Calculations on Ni3In2Se2 (space group R-3m) (at 4 GPa) with PBEsol+DMFT yield a largest lasting moment of a d shell in the paramagnet of 0.066 μB, a largest instantaneous moment of a d shell of 0.975 μB and a mass enhancement of the quasiparticles of 1.274.
With PBEsol+DMFT, we obtain for VAu5 (space group P2/m) (+1.5% biaxial strain in the (001) plane, other dimensions held) a largest lasting moment of a d shell in the paramagnet of 3.205 μB and a largest instantaneous moment of a d shell of 3.389 μB.
With PBEsol+DMFT, we obtain for Ag2PtPd (space group P4/mmm) a largest lasting moment of a d shell in the paramagnet of 0.023 μB, a largest instantaneous moment of a d shell of 0.561 μB and a mass enhancement of the quasiparticles of 1.012.
Calculations on Fe$_3$Ni$_4$Ga (space group P4/mmm, No. 123) with PBEsol+DMFT yield a largest lasting moment of a d shell in the paramagnet of 2.375 μB and a largest instantaneous moment of a d shell of 2.660 μB.
With PBEsol+DMFT, we obtain for La2Pd2Si (space group Immm) a largest lasting moment of a d shell in the paramagnet of 0.000 μB, a largest instantaneous moment of a d shell of 0.753 μB and a mass enhancement of the quasiparticles of 1.007.
With PBEsol+DMFT, we obtain for TiSi (space group Cmcm, No. 63) a largest lasting moment of a d shell in the paramagnet of 0.093 μB, a largest instantaneous moment of a d shell of 1.641 μB and a mass enhancement of the quasiparticles of 1.146.
Calculations on RhPSe (space group P2$_1$3, No. 198) with PBEsol+DMFT yield a largest lasting moment of a d shell in the paramagnet of 0.000 μB and a largest instantaneous moment of a d shell of 1.175 μB.
Calculations on LuTiSbO$_6$ (space group P312, No. 149) with PBEsol+DMFT yield a largest lasting moment of a d shell in the paramagnet of 0.000 μB and a largest instantaneous moment of a d shell of 1.146 μB.
Calculations on YCuMnGe$_2$ (space group I$\bar{4}$m2, No. 119) with PBEsol+DMFT yield a largest lasting moment of a d shell in the paramagnet of 3.110 μB and a largest instantaneous moment of a d shell of 3.341 μB.
Calculations on LiRuF$_6$ (space group R$\bar{3}$, No. 148) with PBEsol+DMFT yield a largest lasting moment of a d shell in the paramagnet of 2.597 μB and a largest instantaneous moment of a d shell of 2.826 μB.
With PBEsol+DMFT, we obtain for VWIrPt (space group Pmmm, No. 47) a largest lasting moment of a d shell in the paramagnet of 0.192 μB, a largest instantaneous moment of a d shell of 1.834 μB and a mass enhancement of the quasiparticles of 1.128.
With PBEsol+DMFT, we obtain for Zr$_3$MoRh$_2$ (space group P4/mmm, No. 123) a largest lasting moment of a d shell in the paramagnet of 0.111 μB, a largest instantaneous moment of a d shell of 1.734 μB and a mass enhancement of the quasiparticles of 1.077.
With PBEsol+DMFT, we obtain for ScCoSi (space group P4/nmm, No. 129) a largest lasting moment of a d shell in the paramagnet of 0.093 μB, a largest instantaneous moment of a d shell of 1.373 μB and a mass enhancement of the quasiparticles of 1.108.
Calculations on Mg$_3$NbIr$_4$ (space group P4/mmm, No. 123) with PBEsol+DMFT yield a largest lasting moment of a d shell in the paramagnet of 0.042 μB, a largest instantaneous moment of a d shell of 1.672 μB and a mass enhancement of the quasiparticles of 1.015.
Calculations on TiIrP (space group F$\bar{4}$3m, No. 216) (at a pressure of 2 GPa) with PBEsol+DMFT yield a largest lasting moment of a d shell in the paramagnet of 0.000 μB and a largest instantaneous moment of a d shell of 1.538 μB.
Calculations on VW (space group Pm$\bar{3}$m, No. 221) (1/1 superlattice) with PBEsol+DMFT yield a largest lasting moment of a d shell in the paramagnet of 0.087 μB, a largest instantaneous moment of a d shell of 1.780 μB and a mass enhancement of the quasiparticles of 1.114.
Calculations on NiAgIn4 (space group P4/mmm) (at 6 GPa) with PBEsol+DMFT yield a largest lasting moment of a d shell in the paramagnet of 0.033 μB, a largest instantaneous moment of a d shell of 0.938 μB and a mass enhancement of the quasiparticles of 1.061.
With PBEsol+DMFT, we obtain for LiCrO$_2$ (space group Cmcm, No. 63) a largest lasting moment of a d shell in the paramagnet of 2.862 μB and a largest instantaneous moment of a d shell of 3.014 μB.
Calculations on WVC$_2$ (space group Pmm2, No. 25) with PBEsol+DMFT yield a largest lasting moment of a d shell in the paramagnet of 0.190 μB, a largest instantaneous moment of a d shell of 1.744 μB and a mass enhancement of the quasiparticles of 1.137.
With PBEsol+DMFT, we obtain for CaPdSiN (space group P4/nmm, No. 129) a largest lasting moment of a d shell in the paramagnet of 0.013 μB, a largest instantaneous moment of a d shell of 0.667 μB and a mass enhancement of the quasiparticles of 1.004.
With PBEsol+DMFT, we obtain for FePt$_2$Ni (space group Cmmm, No. 65) a largest lasting moment of a d shell in the paramagnet of 2.819 μB and a largest instantaneous moment of a d shell of 2.982 μB.
With PBEsol+DMFT, we obtain for Co4Ga3Ge (space group P4/mmm) a largest lasting moment of a d shell in the paramagnet of 0.309 μB, a largest instantaneous moment of a d shell of 1.374 μB and a mass enhancement of the quasiparticles of 1.571.
Calculations on CuV$_2$O$_6$ (space group P$\bar{1}$, No. 2) (-0.5% strain applied along the [001] axis) with PBEsol+DMFT yield a largest lasting moment of a d shell in the paramagnet of 0.803 μB and a largest instantaneous moment of a d shell of 0.933 μB.
Calculations on CaVNiAs2 (space group I-4m2) (on the lattice of SrVNiAs2) with PBEsol+DMFT yield a largest lasting moment of a d shell in the paramagnet of 0.988 μB, a largest instantaneous moment of a d shell of 2.126 μB and a mass enhancement of the quasiparticles of 1.894.
Calculations on LiCo$_2$Ge (space group I4/mmm, No. 139) with PBEsol+DMFT yield a largest lasting moment of a d shell in the paramagnet of 0.155 μB, a largest instantaneous moment of a d shell of 1.369 μB and a mass enhancement of the quasiparticles of 1.491.
Calculations on HfV$_2$S$_4$Se$_2$ (space group P$\bar{3}$m1, No. 164) (keeping the HfZr$_2$S$_4$Se$_2$ lattice) with PBEsol+DMFT yield a largest lasting moment of a d shell in the paramagnet of 1.265 μB, a largest instantaneous moment of a d shell of 2.057 μB and a mass enhancement of the quasiparticles of 2.310.
Calculations on Co$_3$NiCu$_8$ (space group P$\bar{3}$m1, No. 164) with PBEsol+DMFT yield a largest lasting moment of a d shell in the paramagnet of 1.039 μB, a largest instantaneous moment of a d shell of 1.659 μB and a mass enhancement of the quasiparticles of 2.826.
With PBEsol+DMFT, we obtain for PdNiGe (space group P4/nmm, No. 129) a largest lasting moment of a d shell in the paramagnet of 0.019 μB, a largest instantaneous moment of a d shell of 0.971 μB and a mass enhancement of the quasiparticles of 1.135.
With PBEsol+DMFT, we obtain for SnVAsO6 (space group P312) (remark: not the ground state) a largest lasting moment of a d shell in the paramagnet of 1.921 μB and a largest instantaneous moment of a d shell of 2.140 μB.
With PBEsol+DMFT, we obtain for Lu$_2$Rh$_2$Sb (space group Immm, No. 71) a largest lasting moment of a d shell in the paramagnet of 0.055 μB, a largest instantaneous moment of a d shell of 1.164 μB and a mass enhancement of the quasiparticles of 1.048.
Calculations on Ca$_5$VO$_6$ (space group C2/m, No. 12) (+2% strain along the [010] axis, no transverse cell relaxation) with PBEsol+DMFT (remark: not the ground state) yield a largest lasting moment of a d shell in the paramagnet of 2.940 μB and a largest instantaneous moment of a d shell of 3.006 μB.
Calculations on Fe2Pt2Ga (space group C2/m) with PBEsol+DMFT yield a largest lasting moment of a d shell in the paramagnet of 2.295 μB and a largest instantaneous moment of a d shell of 2.625 μB.